Simulation summary

compound  system  theory  remark  ΔEB(In 1s, initial state) with respect to the pristine-film In average [eV]  initial-state In 1s core-level binding energy shift relative to the same atom in the defect-free structure [eV]
a-InGaZnO4 (low density, 4.75 g/cc)  In atom (bonded to 5 O; 3.89 Å from the defect) at an O vacancy holding two H (charge 0; as two H on metals; the missing O was bonded to 2 In and 1 Ga; nearest metals Ga at 1.7 Å, In at 2.0 Å, In at 2.4 Å, Ga at 3.3 Å and Zn at 3.8 Å)  r2SCAN  not checked against measurements; a learned potential made the glass; with the core hole its sign may differ  -0.22  -0.35